First-principles data

antipolar orthorhombic (Pbca) Hf₀.₅Zr₀.₅O₂ doped with 12.5 cat.% Ti, on a (001) polar-phase template at 0% epitaxial strain, in its own energetically favored orientation, one Hf₁₄Zr₁₄Ti₄O₆₄ quasirandom configuration; r²SCAN+rVV10 (remark: not checked against measurements); shortest edge of the pseudocubic cell: 4.971 Å; middle edge of the pseudocubic cell: 4.996 Å; longest edge of the pseudocubic cell: 5.236 Å
Hf₀.₅Zr₀.₅O₂, polar orthorhombic phase (Pca21), on a (011) polar-phase template at -2% epitaxial strain, in its own energetically favored orientation, one Hf₁₆Zr₁₆O₆₄ quasirandom configuration; r²SCAN+rVV10 (remark: not checked against measurements); shortest edge of the pseudocubic cell: 5.047 Å; middle edge of the pseudocubic cell: 5.054 Å; longest edge of the pseudocubic cell: 5.145 Å
Tb-doped m-ZrO₂ (P21/c), 18.8 cat% Tb, with 4.69% compensating O vacancies, zero stress, one Zr₂₆Tb₆O₆₁ special quasirandom structure (SQS); GGA-PBEsol (remark: not checked against measurements); shortest edge of the pseudocubic cell: 5.205 Å; middle edge of the pseudocubic cell: 5.233 Å; longest edge of the pseudocubic cell: 5.339 Å
Sc/Mo co-substituted Hf₀.₅Zr₀.₅O₂ (monoclinic, P21/c) with cation fractions of 12.5% and 6.25%, respectively, zero stress, one Hf₁₃Zr₁₃Sc₄Mo₂O₆₄ special quasirandom structure (SQS); HSE (remark: not checked against measurements); shortest edge of the pseudocubic cell: 5.118 Å; middle edge of the pseudocubic cell: 5.165 Å; longest edge of the pseudocubic cell: 5.301 Å